Simulation summary

- Ca₆LaTe₈ in I4/mmm, neutral Teᵢ center, 30-atom cell: r²SCAN largest shift of a host atom 0.137 Å
- Hf₂Pd₂Au, (001) thin film, about 10 Å thick (on the ordered crystal's own axes), with Ni for the outermost Au: GGA-PBEsol mean distance to the nearest neighbour 2.646 Å, height between the outermost atoms 7.159 Å, distance from a replaced site to the nearest atom of the rest of the film 2.588 Å
- (100) CoPt₂Ni₄ surface in C2/m, 8.4 Å film: HSE06 net moment 1.0 μB per atom
- Y₃Co₃In in Cmcm, neutral Y_Co center (next to 1 Co), 42-atom cell, from the pure elements: GGA-PBEsol defect formation energy 2.0 eV
- (100) Cs₂PbBr₄ surface in C2/m, 18.7 Å film: r²SCAN+D3(BJ) ionization potential 5.6 eV
- LaPd₈In₂ in P-1, Ni_Pd center (site 4 of 4), 1 in 24: r²SCAN density of states within about 0.4 eV of the Fermi level 0.426 states/eV per atom
- Cu₉Zn₂Ge in P4/mmm, Cd_Zn center, 1 in 8: SG4 (remark: doubtful: it includes the strain energy of another functional's geometry) substitution energy 0.6 eV
- (10-11) Fe₆Ga surface in R-3m, 10.2 Å film: r²SCAN surface energy 2.6 J/m²